Task: estimate the binary-encounter-Bethe (BEB) theory on G0W0 levels//ωB97X-D3(BJ) result for gaseous Mn(EtCp)(OH) (name: (ethylcyclopentadienyl)(hydroxo)manganese) (remark: not checked against measurements).
Answer: total electron-impact ionization cross section Q_ion(50 eV) 21.7 Å², total electron-impact ionization cross section Q_ion(70 eV) 23.2 Å², total electron-impact ionization cross section Q_ion(100 eV) 22.9 Å², total electron-impact ionization cross section Q_ion(200 eV) 18.7 Å², total electron-impact ionization cross section Q_ion(500 eV) 11.3 Å² and total electron-impact ionization cross section Q_ion(1000 eV) 6.95 Å²